Within transition-state theory on rev-vdW-DF2 on r²SCAN+rVV10 geometries, one HCl molecule on free-standing monolayer h-BN with a six-atom hole (one ring) whose 6 rim atoms each carry one H (remark: not checked against measurements; rough, by a factor of ten or more; no tunnelling) is found to have a log10 of the permeation rate per pore in s⁻¹ from the gas at 1 bar and 25 °C of -25.0 and a log10 of the permeation rate per pore in s⁻¹ from the gas at 1 bar and 400 °C of -8.3.
a lone Se atom on a substrate-free monolayer of hexagonal BN with one vacant N site (the relaxed defect's two sides differ, and one is called the upper) was studied in transition-state theory on RPBE-D3(0) on r²SCAN+rVV10 geometries (remark: not checked against measurements; only between two bound sites, not for getting free; leaving the opening costs more; rough, by a factor of ten or more; no tunnelling), where its log10 of the rate of crossing the barrier through the sheet in s⁻¹ (from where it lands from above, 25 °C) equals -48.4 and its log10 of the rate of crossing the barrier through the sheet in s⁻¹ (from where it lands from above, 400 °C) equals -14.6.
Within transition-state theory on RPBE-D3(0) on r²SCAN+rVV10 geometries, one H2 molecule on free-standing graphene with a divacancy whose 4 rim atoms are replaced by O (remark: not checked against measurements; rough, by a factor of ten or more; no tunnelling) is found to have a log10 of the permeation rate per pore in s⁻¹ from the gas at 1 bar and 25 °C of -33.1 and a log10 of the permeation rate per pore in s⁻¹ from the gas at 1 bar and 400 °C of -11.0.
one hydrogen atom on suspended defect-free graphene was studied in transition-state theory on HSE06-D3(BJ) on r²SCAN+rVV10 geometries (remark: not checked against measurements; the atom probably desorbs more easily than it passes; rough, by a factor of ten or more; no tunnelling), where its log10 of the jump frequency in s⁻¹ from the landing site over the through-membrane barrier at 25 °C equals -57.9 and its log10 of the jump frequency in s⁻¹ from the landing site over the through-membrane barrier at 400 °C equals -18.2.